Calculated properties

formula & symmetry & case & method & remark & result \\
\hline
Si$_3$N$_4$ & - & primary knock-on silicon atom, β-Si3N4 structure, bonded to 4 N, 182-atom cell at 0 K, kicked along [-0.54 0.06 0.49 -1], 34° from pointing at a bonded neighbour, on a line that passes 0.3 Å from the Si atom 3.0 Å ahead, one trajectory after a recoil of 97.2 eV & PBEsol on r²SCAN geometries & not checked against measurements & maximum potential energy along the trajectory relative to the perfect crystal 66.45 eV \\
beta-Ga$_2$O$_3$ & #12 & N replacing O adjacent to a Ga monovacancy, on the Ga site with 4 O neighbours at a mean 1.84 Å and the O site with 3 Ga neighbours at a mean 1.87 Å, net spin 1 μB at charge -1 and 0 μB at charge -2, in a metastable form at charge -1 & r²SCAN & one charge is never the lowest (negative U); from an extrapolated curve; such barriers missed their lab check, and real ones can be far lower & Marcus electron-capture barrier, q = -1 0.01 eV \\